{"compound": "elementary step CH3C(CH3)N* + O* → CH3C(CH2)N* + OH* on W(110)", "method": "harmonic transition-state theory on optB88-vdW//rev-vdW-DF2", "remark": "the same calculation in rev-vdW-DF2 missed its lab check on barriers", "log₁₀(k1/s⁻¹), forward step, per site with θ = 1 for each adsorbed reactant, T = 200 °C": -1.3, "log₁₀(k1/s⁻¹), forward step, per site with θ = 1 for each adsorbed reactant, T = 300 °C": 1.1, "log₁₀(k1/s⁻¹), forward step, per site with θ = 1 for each adsorbed reactant, T = 400 °C": 2.8, "log₁₀(k_−1/s⁻¹), reverse step, per site with θ = 1 for each reacting adsorbate, T = 300 °C": 7.4}
{"compound": "SOCl2 adsorbed on bare NiAl(110)", "system": "coverage 1.08 per nm², intact", "method": "r2SCAN+rVV10", "remark": "at best metastable, as a reacted form is lower in r2SCAN+rVV10", "surface distortion energy [eV]": 0.00, "adsorbate deformation energy [eV]": 0.00, "adsorbate-surface interaction energy relative to the deformed fragments [eV]": -0.38, "nonlocal dispersion component of E_ads [eV]": -0.26, "ZPE change on adsorption [eV]": 0.01, "maximum harmonic frequency of the adsorbate [cm^-1]": 1253}